Simulation summary

TaSb [P2_13] was studied in HISS, where its D(E) averaged from about 0.4 eV below to about 0.4 eV above E_F equals 0.476 states/eV per atom.
Zinc replacing copper in InCu4Tb [F-43m] (on 1 of 16 sublattice sites) was studied in GGA-PBEsol, where its D(E) averaged from about 0.4 eV below to about 0.4 eV above E_F equals 1.216 states/eV per atom, its spin polarisation in the vicinity of the Fermi level equals -85.79 %, its total spin moment per cell equals 23.6 Bohr magnetons and its maximum local spin moment equals 5.826 Bohr magnetons.
Within GGA-PBEsol, nickel replacing cobalt in CsCl-type cobalt aluminide (on 1 of 16 sublattice sites) is found to have a D(E) averaged from about 0.4 eV below to about 0.4 eV above E_F of 0.516 states/eV per atom.
A neutral missing selenium atom (next to 3 In and 1 Sn) in In4SnMgSe8 [R3m] (supercell size: 28 atoms) was studied in HSE12s (remark: doubtful: the average over energy may be far from the value at the Fermi level itself, and can even change the other way), where its D(E) averaged from about 0.4 eV below to about 0.4 eV above E_F equals 0.053 states/eV per atom.
Within DFT-LDA, indium replacing tin in SnWS2Se2 [P-6m2] (on 1 of 4 sublattice sites) is found to have a D(E) averaged from about 0.4 eV below to about 0.4 eV above E_F of 0.299 states/eV per atom.
Gold replacing platinum in Pt4ThGe12 [Im-3] (on 1 of 8 sublattice sites) was studied in GGA-PBEsol, where its D(E) averaged from about 0.4 eV below to about 0.4 eV above E_F equals 0.421 states/eV per atom.
A neutral hafnium-on-indium antisite in InZnHf4N2 [P-6m2] (supercell size: 32 atoms) was studied in TASK, where its D(E) averaged from about 0.4 eV below to about 0.4 eV above E_F equals 0.357 states/eV per atom.
Within optB86b-vdW, a neutral Hf vacancy in Hf2AlN [R-3m] (28-atom cell) is found to have a D(E) averaged from about 0.4 eV below to about 0.4 eV above E_F of 0.341 states/eV per atom.
Within SG4, tungsten replacing niobium in D022 Pd3Nb (on 1 of 9 sublattice sites) is found to have a D(E) averaged from about 0.4 eV below to about 0.4 eV above E_F of 0.511 states/eV per atom.
Within TASK, a neutral missing iron atom (6-fold site) in Fe2Cr3MgO8 [R3m] (supercell size: 28 atoms) is found to have a D(E) averaged from about 0.4 eV below to about 0.4 eV above E_F of 0.155 states/eV per atom, a spin polarisation in the vicinity of the Fermi level of 99.97 %, a total spin moment per cell of 12 Bohr magnetons and a maximum local spin moment of 4.213 Bohr magnetons.
Aluminum replacing indium (5-fold site) in In3GeO6 [Cmc2_1] (on 1 of 12 sublattice sites) was studied in r2SCAN+SOC, where its D(E) averaged from about 0.4 eV below to about 0.4 eV above E_F equals 0.107 states/eV per atom.
Within r²SCAN, Pt14RhCr [P4/mmm] (remark: doubtful) is found to have a D(E) averaged from about 0.4 eV below to about 0.4 eV above E_F of 1.247 states/eV per atom, a spin polarisation in the vicinity of the Fermi level of 17.31 % and a maximum local spin moment of 3.093 Bohr magnetons.
A neutral iron-on-palladium antisite in PdPtFeV [I-4m2] (supercell size: 32 atoms) was studied in GGA-PBEsol (remark: doubtful), where its D(E) averaged from about 0.4 eV below to about 0.4 eV above E_F equals 0.921 states/eV per atom, its spin polarisation in the vicinity of the Fermi level equals -54.60 %, its total spin moment per cell equals 13.99 Bohr magnetons and its maximum local spin moment equals 2.548 Bohr magnetons.
Within r2SCAN+D3(BJ), As substituting for S (site 4 of 7) in Hf3ZrS7Te [P3m1] (1 in 28) is found to have a D(E) averaged from about 0.4 eV below to about 0.4 eV above E_F of 0.163 states/eV per atom.
Mo substituting for W in TaV2W2Si10 [I4/mmm] (25% Mo) was studied in GGA-PBEsol, where its D(E) averaged from about 0.4 eV below to about 0.4 eV above E_F equals 0.290 states/eV per atom.
Within BEEF-vdW, antimony replacing tin in SnAgSc [P6_3mc] (on 1 of 12 sublattice sites) is found to have a D(E) averaged from about 0.4 eV below to about 0.4 eV above E_F of 0.355 states/eV per atom.
Within r²SCAN, a neutral rhodium-on-phosphorus antisite in Rh9La3P2 [P-3m1] (supercell size: 28 atoms) is found to have a D(E) averaged from about 0.4 eV below to about 0.4 eV above E_F of 0.815 states/eV per atom.
Selenium replacing zinc in tetragonal V2ZnO4 (on 1 of 4 sublattice sites) was studied in HSE (remark: not the ground state), where its D(E) averaged from about 0.4 eV below to about 0.4 eV above E_F equals 0.082 states/eV per atom, its spin polarisation in the vicinity of the Fermi level equals 99.99 %, its total spin moment per cell equals 14 Bohr magnetons and its maximum local spin moment equals 1.679 Bohr magnetons.
A neutral Ni-on-Ag antisite in Ni2AgAl3 [P4/mmm] (24-atom cell) was studied in HSE, where its D(E) averaged from about 0.4 eV below to about 0.4 eV above E_F equals 0.280 states/eV per atom.
Iodine replacing tellurium in TaHfSe3Te [P3m1] (on 1 of 4 sublattice sites) was studied in HSE06+D3(BJ), where its D(E) averaged from about 0.4 eV below to about 0.4 eV above E_F equals 0.260 states/eV per atom.
Germanium replacing arsenic (8-fold site) in Ti4Zr3As4 [Immm] (x_Ge = 8.33%) was studied in GGA-PBEsol, where its D(E) averaged from about 0.4 eV below to about 0.4 eV above E_F equals 0.696 states/eV per atom.
Within GGA-PBEsol, SrIrZnGa [R3m] is found to have a D(E) averaged from about 0.4 eV below to about 0.4 eV above E_F of 0.490 states/eV per atom.
Within r2SCAN+D3(BJ), a neutral V-on-W antisite (next to 4 S and 2 Se) in W3VS7Se [Pm] (24-atom cell) is found to have a D(E) averaged from about 0.4 eV below to about 0.4 eV above E_F of 0.392 states/eV per atom.
A neutral missing tellurium atom in AuIr2Te4 [Fd-3m] (supercell size: 56 atoms) was studied in GGA-PBEsol, where its D(E) averaged from about 0.4 eV below to about 0.4 eV above E_F equals 0.370 states/eV per atom.
Within DFT-LDA, Ge3Si7C2 [P3m1] is found to have a D(E) averaged from about 0.4 eV below to about 0.4 eV above E_F of 0.103 states/eV per atom.
A neutral Pd vacancy in SrMgPdSi2 [I-4m2] (25-atom cell) was studied in r2SCAN+rVV10, where its D(E) averaged from about 0.4 eV below to about 0.4 eV above E_F equals 0.308 states/eV per atom.
Pd5SnAs2 [Immm] was studied in HSE, where its D(E) averaged from about 0.4 eV below to about 0.4 eV above E_F equals 0.365 states/eV per atom.
Aluminum replacing germanium in IrV6Ge [Pm-3] (on 1 of 4 sublattice sites) was studied in r2SCAN+SOC, where its D(E) averaged from about 0.4 eV below to about 0.4 eV above E_F equals 0.921 states/eV per atom.
Within WC, aluminum replacing zirconium in AlB2-type zirconium diboride [P6/mmm] (on 1 of 8 sublattice sites) is found to have a D(E) averaged from about 0.4 eV below to about 0.4 eV above E_F of 0.102 states/eV per atom.
Within HSE12, Pd5Ba [P6/mmm] is found to have a D(E) averaged from about 0.4 eV below to about 0.4 eV above E_F of 0.528 states/eV per atom.
Within SOGGA, tantalum replacing ytterbium in Pd4Yb3 [R-3] (on 1 of 12 sublattice sites) is found to have a D(E) averaged from about 0.4 eV below to about 0.4 eV above E_F of 0.413 states/eV per atom.
Within GGA-PBEsol, neutral carbon at an interstitial site in Cu8Ir [I4/mmm] (supercell size: 27 atoms) is found to have a D(E) averaged from about 0.4 eV below to about 0.4 eV above E_F of 0.314 states/eV per atom.